low-density amorphous InGaZnO<sub>4</sub> (5.53 g/cm³), Zn atom (bonded to 4 O; 2.36 Å from the defect) at interstitial H (charge -1; as a hydroxyl; nearest metals Zn at 2.4 Å, Ga at 2.4 Å, Ga at 2.5 Å, Ga at 2.6 Å and In at 2.7 Å) by LAK on r2SCAN geometries (remark: such values missed their lab check; a learned potential made the glass; metals trap two of the electrons, and in HSE06 such forms are almost never as stable as charge +1; includes a lasting rearrangement of the glass) => electric quadrupole interaction constant C_Q(⁶⁷Zn) 15.6 MHz
amorphous SiO<sub>2</sub> dried to 1.4 free OH per nm², with strained Si atoms exposed, B2H6 adsorbed, slab cell with a surface area of 1.45 nm² by HSE06-D3(BJ)//r2SCAN+rVV10 (remark: not checked against measurements; one patch of a glass that a learned potential made; the slab has a lower form) => molecular adsorption energy, E(surface + molecule) − E(surface) − E(molecule) -0.45 eV